Calculations on NiAs-type barium monoxide (under biaxial strain of +1% in the (10-10) plane) with AM05 yield a volume of 20.5 Å^3/atom.
With rVV10, we obtain for InBiSe [P21/m] a volume of 33.8 Å^3/atom.
Calculations on monoclinic K3MgCoBiO6 [#5] with DFT (r2SCAN) yield a volume of 13.6 Å^3/atom.
With SOGGA, we obtain for SrMgPd6 [P4/mmm] a volume of 16.3 Å^3/atom.